Q: What does r2SCAN give for CuGaO₂ doped to 10^20.7 cm⁻³ with magnesium and prepared at a growth temperature of 570 °C, a copper share of 1 and an anion share of 0.7 (remark: an upper limit)?
A: The log10(compensating charge concentration [cm^-3]) is 12.

Q: What does r²SCAN give for sodium bismuth fluoride in P4/mmm, No. 123?
A: The theoretical energy gap is 4.23 eV.

Q: What does PBEsol give for SiO2: α-quartz with 1 N and 2 H added, and 1 O removed, structure 001f5f?
A: The E − E_start is -0.18 eV.

Q: What does r2SCAN+rVV10 give for LaAg₂ in Imma, No. 74?
A: The formation energy per atom is -0.28 eV atom⁻¹.